Simulation summary

orthorhombic Sc3Co2Ge3 (Cmcm) by r2SCAN+rVV10 => shear modulus G 75 GPa, Young's modulus (Y) 186 GPa
rhombohedral Pt3Ag2 (R-3m) by r2SCAN+rVV10 => transport spin polarization (negative if minority spins dominate) 0.00 %, RMS Fermi velocity vF,rms 6.00 10⁵ m/s, lowest Drude plasma frequency in any crystal direction 4.73 eV, electron mean free path–resistivity product λρ_0 7.4 10⁻¹⁶ Ω m², best-axis ρλ product 6.0 10⁻¹⁶ Ω m², (ρλ)_max (worst axis) 14.1 10⁻¹⁶ Ω m²